the gas-phase dissociative ionization e⁻ + CrBr4 → CrBr3⁺ + Br + 2 e⁻
functional: PBE0-D3(BJ)//ωB97X-D3(BJ)
remark: not checked against measurements; the double hybrid and the other functionals disagree; a ground state's spin is unsure
thermodynamic threshold (T = 0 K): 11.60 eV

Ru(0001) (clean surface), reaction SiMe3(NEt2) → C7H18NSi* + H* (by C-H scission; SiMe3(NEt2) = (diethylamino)trimethylsilane), A = 1.01 nm² per cell
functional: optB88-vdW//r²SCAN+rVV10
remark: not checked against measurements
annealed-surface reaction energy, separated reactants to adsorbed products: -1.49 eV

gas-phase dissociative electron attachment e⁻ + SiCpF3 → SiCpF2 + F⁻
functional: ωB97M-V//ωB97X-D3(BJ)
remark: not checked against measurements
thermodynamic threshold (T = 0 K): 3.66 eV

bare α-Al2O3 (0001) substrate, Si atom (in I3Si; bonded to 3 I, and to O of the surface) of reacted SiI4 (split into I3Si (on Al and O) and I (on Al)), 0.73 nm⁻² coverage
functional: r²SCAN on r²SCAN+rVV10 geometries
remark: other products may be lower
Si Bader charge (ground state): 2.30 e
Bader charge on core-ionised Si, counting the hole's positive charge: 1.31 e
increase in the adsorbate's Bader electron population with the core hole (an overestimate of the charge transfer): 0.32

clean Si(001)-(2×1) surface, band of the C-H stretch of CH bonded to three Si (one mode per cell) at the reacting site after the step PH3(g) → PH2* + H* (at the two atoms of one dimer (bare Si and bare C)), in-plane cell area of 2.4 nm²
functional: GGA-PBEsol
remark: the product may have lower forms
mean length of the bonds involved in the stretch: 1.109 angstrom

Ni(dmap)2 adsorbed on Si-terminated NiSi2(111), dmap: 1-dimethylamino-2-propoxide
functional: r²SCAN+rVV10//rev-vdW-DF2
remark: the same calculation in rev-vdW-DF2 missed its lab check on binding energies
adsorption free energy in the harmonic approximation at 200 °C and 10 Pa: -0.24 eV
adsorption free energy in the harmonic approximation at 300 °C and 10 Pa: 0.05 eV
adsorption free energy in the harmonic approximation at 400 °C and 10 Pa: 0.34 eV

amorphous form of InGaZnO4, Ga atom (bonded to 4 O; 3.82 Å from the defect) at an O vacancy (charge +2; the missing O was bonded to 3 In and 1 Ga; nearest metals In at 2.2 Å, Ga at 2.4 Å, In at 2.4 Å, In at 2.6 Å and Ga at 3.4 Å)
functional: r2SCAN meta-GGA
remark: not checked against measurements; a learned potential made the glass; without the cell's charged background, about 0.2 eV higher per unit of positive charge; with the core hole its sign may differ
initial-state Ga 1s binding energy relative to the average for gallium in the defect-free film: -0.08 eV
ΔE_B(Ga 1s, initial state) with respect to the same site in the defect-free cell: 0.01 eV

clean amorphous HfO2 surface, ligand transfer O* + SOCl2 → O-SOCl* + Cl*, which hands Cl to a top Hf atom (originally bonded to 5 O), surface area of 1.19 nm² per cell
functional: rev-vdW-DF2//r²SCAN+rVV10
remark: not checked against measurements; one patch of a glass that a learned potential made
adsorption energy E_ads prior to reaction, with negative values for exothermic adsorption: -1.00 eV
reaction energy referenced to the separated reactants: -3.18 eV

bare NiSi(010), in the setting Pnma, whose b is the shortest axis, surface Si atom (bonded to 4 Ni and Si, and to Cl of the adsorbate; 0.1 Å above the adsorbate-free surface's top heavy atom) beside reacted BCl3 (split into BCl2 (on Ni and Si) and Cl (on Si)), coverage 0.89 per nm²
functional: PBEsol ΔSCF on r²SCAN+rVV10 geometries
remark: its lab check passed, but had no case like this; the thin slab distorts; the surface is metastable, as it has a lower form; other products may be lower
Si 2p3/2 core-electron binding energy (CEBE) from E_F on a scale anchored to one measured line: 99.95 eV
ΔBE(Si 2p3/2) vs. the substrate peak: 0.18 eV

gas-phase ion-pair formation e⁻ + SiH2(NHtBu)2 → SiH(NHtBu)2⁺ + H⁻ + e⁻
functional: PBE0-D3(BJ)//ωB97X-D3(BJ)
remark: not checked against measurements
thermodynamic threshold (T = 0 K): 8.42 eV

ZrCl + O channel of gas-phase ZrOCl dissociation
functional: ωB97M-V//ωB97X-D3(BJ)
remark: not checked against measurements; a ground state's spin is unsure
BDE at 0 K: 7.78 eV

bare Ru(0001) surface against a hydroxylated ZrO2(-111) surface of the monoclinic phase, with 4.5 bridging OH per nm², initial uptake of bis(ethylcyclopentadienyl)ruthenium after the inhibitor butanal (100 Pa; a layer with a one-molecule gap in each cell wherever it stays), precursor pressure of 10 Pa
functional: transition-state theory on rev-vdW-DF2//r²SCAN+rVV10 (no better than guessing on published processes)
remark: this method missed its lab check on sticking probabilities; first steps on ideal surfaces, not a film's selectivity; this approach missed its lab check on selectivity; uptake on Ru(0001) may be too high; uptake on ZrO2 is rough
log10 of the uptake rate ratio of Ru(0001) to ZrO2 at 150 °C: 16.8
log10 of the uptake rate ratio of Ru(0001) to ZrO2 at 250 °C: 14.2
log10 of the uptake rate ratio of Ru(0001) to ZrO2 at 350 °C: 12.1